With mBEEF, we obtain for Pt₃Ga (space group Pm-3m) (keeping the Pt₃Sn lattice) an average DOS within approximately ±0.2 eV of the Fermi level of 0.639 states/eV per atom and a Fermi velocity averaged over the Fermi surface of 3.384 10⁵ m/s. With HSE12s, we obtain for Mn₂HgSeTe₂ (space group Cm) (remark: not the ground state) a calculated bandgap of 1.16 eV. Calculations on Ag₄SnSb (space group P4mm) with r2SCAN meta-GGA yield a C33 of 131.7 GPa, a C44 of 8.48 GPa, an intraband plasma frequency ωp (isotropic average) of 5.961 eV, a basal-plane Drude plasma energy ħω_p of 6.423 eV, an unscreened plasma frequency along c of 4.908 eV and an orientation-averaged ρλ product of 14.05 10⁻¹⁶ Ω m². Calculations on NaBiS2 (space group R-3m) with r2SCAN meta-GGA yield a lowest Γ-point phonon frequency excluding acoustic modes (imaginary reported as negative) of 78.29 cm^-1. Calculations on KGaSiSeS₃ (space group P1) with HSEsol yield a lowest Γ-point phonon frequency excluding acoustic modes (imaginary reported as negative) of 52.77 cm^-1. With HSE06 hybrid DFT, we obtain for Sn₂AlNbO₆ (space group Pmm2) a calculated Eg^dir of 2.144 eV. Calculations on CdSiF6 (space group Fm-3m) with AM05 yield a CBM effective mass of 0.55 m₀. With EAM (force field), we obtain for Co₂Cu₂Al (space group I4/mmm) (remark: without LO-TO splitting) a maximum zone-center phonon frequency (no LO-TO splitting) of 301 cm^-1.